First-principles data

Within MS-PBEl, trigonal HfMoS3Te (P3m1) (at 2 GPa) is found to have a N(E) within ~0.2 eV of EF of 0.623 states/eV per atom.